We ran HSE06+D3 on HfPbS3 (space group Pnma, no. 62) and found that its formation energy is -1.3 eV/atom.

When Pd2CaAs2 (space group I4/mmm, no. 139) is calculated with r2SCAN, the formation energy is -0.8 eV/atom.

We ran r2SCAN on ZrRb2Te3O12 (space group R-3m, no. 166) and found that its formation energy is -1.8 eV/atom.

When V3Mg2O8 (space group P6_3mc, no. 186) is calculated with r²SCAN+U, the formation energy is -2.6 eV/atom.

We ran HSE06 on Ni2GeO4 (space group Fd-3m, no. 227) and found that its formation energy is -1.6 eV/atom.

We ran r2SCAN on Ru32Mg31CaP32 (space group Cm, no. 8) and found that its formation energy is -0.7 eV/atom.

When WHf7O16 (space group P1, no. 1) is calculated with r²SCAN0, the formation energy is -3.6 eV/atom.

We ran r2SCAN on Ga3Cu2Hf2 (space group Cmmm, no. 65) and found that its formation energy is -0.3 eV/atom.